Calculated properties

compound, case, method, remark, "W 4f7/2 BE (vs. E_F, one-point calibration to experiment) [eV]", W 4f7/2 binding energy shift relative to the substrate peak [eV]
0.5 ML O(3-fold hollow)/W(110)-(2×1), "surface W atom (bonded to H, O and 10 W, and to Si of the adsorbate; 1.1 Å below the adsorbate-free surface's top heavy atom) beside the adsorbed product of the step SiH3(NiPr2) → SiH3* + NiPr2*, coverage = 0.88/nm2", PBEsol ΔSCF on r2SCAN+rVV10 geometries, "its lab check passed, but had no case like this; the product may have lower forms", 31.48, 0.09